DFT results

When zinc-blende CdS (space group F4̄3m, No. 216) is calculated with strained cells' stresses (r2SCAN+rVV10), the longitudinal modulus M passed to AMSET is 84 GPa.